Q: What does DFT-PBEsol give for the (110) surface of Ba2Sn3O8 [C2/m] (17.1 Å film)?
A: The electron affinity is 2.98 eV.